Computed values

NbGa12 (Im-3) was studied in DFT-PBEsol, where its atomic volume equals 17 Å³/atom.
In4Al2N3As3 (P3m1) was studied in DFT-r2SCAN, where its atomic volume equals 20 Å³/atom.
SrGeF6 (Fm-3m, No. 225) was studied in rev-vdW-DF2, where its heat of formation equals -3.1 eV/atom.
PbFCl-type LaSF was studied in DFT-HSE06, where its threshold energy for strong absorption (10 per micrometer) equals 4.347 eV, its 589 nm reflectivity equals 18.01 %, its real refractive index (589 nm) equals 2.475, its extinction coefficient at 589 nm equals 0.000, its real refractive index (193 nm) equals 2.712 and its extinction coefficient at 193 nm equals 1.069. Experimentally, it has a refractive index of 2.06 (at 589 nm, middle principal value).
Within DFT-PBEsol, CoFeVGe (P4mm, No. 99) is found to have a heat of formation of -0.2 eV/atom.
GaAl3P4S12Se4 (P1, No. 1) was studied in DFT-PBEsol, where its atomic volume equals 23 Å³/atom.
Within r2SCAN+D3(BJ), ZrSeHBr (R3m, No. 160) is found to have a hole effective mass mh* harmonically averaged over directions of 0.775 m0, an arithmetic mean of the Voigt and Reuss shear moduli of 26.06 GPa, a Hill Young's modulus EH of 65.02 GPa, a single-crystal elastic constant C11 of 156.9 GPa and a single-crystal elastic constant C12 of 42.50 GPa.
Ga3Np (P4/mmm, No. 123) (uniaxially strained by +2.25% along [110]) was studied in DFT-r2SCAN (remark: not the ground state), where its computed band gap equals 0.0 eV.
α′-InAg3 (Pm-3m, No. 221) was studied in LDA (VWN), where its N(E) within ~0.2 eV of EF equals 0.300 states/eV per atom and its Fermi-surface average of vF equals 12.37 10⁵ m/s.
Within HSE06+BSE, SiO2 (P1, No. 1) is found to have a binding energy of the first direct exciton of 1.626 eV and a 589 nm refractive index with excitonic contributions included of 1.494. Experimentally, SiO2 (quartz, P3121) has a refractive index of 1.5 (rounded). Experimentally, SiO2 (α-quartz, P3121) has an exciton binding energy of 0.6 eV (single crystal, approximate, absorption edge minus first exciton peak).
ZnS (P63mc, No. 186) (pressurized to 2.5 GPa) was studied in DFT-r2SCAN, where its computed lowest direct bandgap equals 2.865 eV. As measured, ZnS (zinc blende, F-43m) at ambient pressure has a band gap of 3.68 eV (direct, bulk).
Within r2SCAN-L, PdCaO3 (P63/mmc, No. 194) is found to have a computed lowest direct bandgap of 1.652 eV.
Within HISS, Nb13LiO33 (C2/m, No. 12) (sheared by +0.75% between the [100] and [010] axes) (remark: doubtful: the cells may differ in a second way, such as a distortion that only some of them made, so their differences needn't come from the stated change) is found to have a computed band gap of 4.0 eV.
MnCo2Fe3 (P-3m1, No. 164) was studied in DFT-r2SCAN, where its theoretical density equals 8.033 g/cm^3, its mean nearest-neighbour distance equals 2.450 Å, its unit-cell edge length a equals 4.059 Å, its length of lattice vector c equals 4.931 Å and its average nearest-neighbor distance at the 8-coordinate Mn site equals 2.493 Å.
Within r2SCAN+D3(BJ), La2Te2S (R-3m, No. 166) (-1.5% isotropic strain within the (0001) plane) is found to have a hole effective mass mh* harmonically averaged over directions of 0.631 m0, a strain energy per atom of 3.378 meV atom⁻¹ and an average in-plane stress (σxx + σyy)/2 (tensile > 0) of -1.017 GPa.
Within BEEF-vdW, Au3Pt4Cr (I4/mmm, No. 139) (in the unit cell of CrPt4Cu3) is found to have a computed band gap of 0.0 eV.
CsSbN2 (Fd-3m, No. 227) was studied in DFT-HSE06, where its atomic volume equals 22 Å³/atom.
C8H8N2O2 (C2/c, No. 15) was studied in PBEsol+D3(BJ) (remark: doubtful), where its hole effective mass mh* harmonically averaged over directions equals 3.731 m0.
La3Ag4SbO4S4 (I4mm, No. 107) was studied in DFT-r2SCAN, where its electron effective mass m* equals 0.76 m0.
AuTlSe (P4/nmm, No. 129) was studied in optB88-vdW (remark: doubtful: it relaxed to a cell whose proportions differ from the given one's by over 8%), where its bulk modulus B equals 38 GPa.
Within rVV10, C6H11AuCl2S3 (P212121, No. 19) (uniaxially strained by +2% along [001]) is found to have an electron effective mass m* of 1.81 m0.
Within optB86b-vdW+SOC, C15 PuNi2 (Fd-3m) is found to have a net spin moment of 1.5 Bohr magnetons per atom.
ordered Sn0.6Si0.4 (R-3m, No. 166) (pressurized to 1 GPa) was studied in optPBE-vdW, where its N(E) within ~0.2 eV of EF equals 0.057 states/eV per atom.
CoCuSe2 (P-4m2, No. 115) (in the unit cell of MnCoSe2) was studied in rVV10, where its N(E) within ~0.2 eV of EF equals 1.115 states/eV per atom, its Fermi-surface average of vF equals 2.391 10⁵ m/s, its electron spin polarization in an energy window around EF equals -36.20 %, its arithmetic mean of the Voigt and Reuss shear moduli equals 13.06 GPa, its Hill Young's modulus EH equals 33.45 GPa and its single-crystal elastic constant C11 equals 58.13 GPa.
Within DFT-PBEsol, Ga5Co4Rh (P4/mmm, No. 123) (uniaxially strained by -0.5% along [001]) is found to have a computed band gap of 0.0 eV.
HfNa2Cs2S4 (C222, No. 21) was studied in DFT-HSE06, where its computed lowest direct bandgap equals 4.141 eV.
Within DFT-r2SCAN, Pb3STe2 (Immm) is found to have a heat of formation of -0.5 eV/atom.
SiC (P3m1, No. 156) (sheared by +1.5% between the [11-20] and [0001] axes) was studied in DFT-PBEsol, where its threshold energy for strong absorption (10 per micrometer) equals 4.485 eV, its 589 nm reflectivity equals 23.00 %, its real refractive index (589 nm) equals 2.843, its extinction coefficient at 589 nm equals 0.000, its real refractive index (193 nm) equals 4.031 and its extinction coefficient at 193 nm equals 2.074. When unstrained SiC (α, 6H, P63mc) is measured, the refractive index is 2.67.
C8H26Al2N4 (P-1, No. 2) (pressurized to 3 GPa) was studied in r2SCAN+D4 (remark: doubtful: the cell isn't fully relaxed), where its atomic volume equals 7 Å³/atom.
SiC2N4 (Pn-3m, No. 224) (+3.6% isotropic strain within the (111) plane) was studied in DD-PBE0 (remark: doubtful: the step to a band edge, which was taken from another method's bands, may not hold here), where its computed band gap equals 7.3 eV.
Within MACE-MPA-0 (machine-learned potential), CsLiOsO4 (I-4) is found to have a single-crystal elastic constant C44 of 6.04 GPa, a ν (Hill average) of 0.333, a polycrystalline longitudinal elastic wave velocity vl of 2.841 km/s, a S-wave velocity of the polycrystalline material of 1.421 km/s and a θD^el of 171.0 K.
Within DFT-r2SCAN, Sn6AuAg2Ni3Pd3 (R3, No. 146) (+2% isotropic strain within the (10-10) plane) is found to have a N(E) within ~0.4 eV of EF of 0.339 states/eV per atom, a strain energy per atom of 7.375 meV atom⁻¹ and an average in-plane stress (σxx + σyy)/2 (tensile > 0) of 3.157 GPa.